compound; space group; case; method; remark; formation energy [eV per atom]; measured
ThCu₂Si₂; I4/mmm, no. 139; -; DFT-PBEsol; -; -0.63; -
Cu₂PbO₂; C2/c, no. 15; -; revPBE; doubtful: it includes the strain energy of another functional's geometry; -0.61; -
GaNbO₄; P4̄m2, no. 115; -; DFT-r2SCAN; -; -2.46; -
ordered Hf₀.₂₅Zr₀.₇₅O₂; Pmm2, no. 25; -; WC; doubtful: it includes the strain energy of another functional's geometry; -3.59; -
InTe; P6₃/mmc, no. 194; -; DFT-r2SCAN; doubtful: it includes the strain energy of another functional's geometry; -0.37; InTe (I4/mcm): formation enthalpy -17.2 kcal/mol (298 K)
TaVSe₅; Pm, no. 6; -; DFT-PBE; doubtful: it includes the strain energy of another functional's geometry; -0.41; -
ordered Mg₀.₂₅Zn₀.₇₅Cr₂O₄; Cm, no. 8; -; PBE+U; -; -2.36; -
In2GaAs3; I-4m2; -; PBEsol+D3; doubtful: it includes the strain energy of another functional's geometry; -0.22; -
TaNb3N4; Cmmm; -; PET-MAD-S 1.6 (machine-learned potential); -; -1.10; -
ZnSnO₃; R32, no. 155; input structure: R3, No. 146; revPBE; doubtful: it includes the strain energy of another functional's geometry; -1.33; -
Cu₂Cl₃; R3̄c, no. 167; -; DFT-PBEsol; doubtful: it includes the strain energy of another functional's geometry; -0.49; -
Pd3Cu3Sn2; R-3m; -; DFT-PBE; -; -0.26; -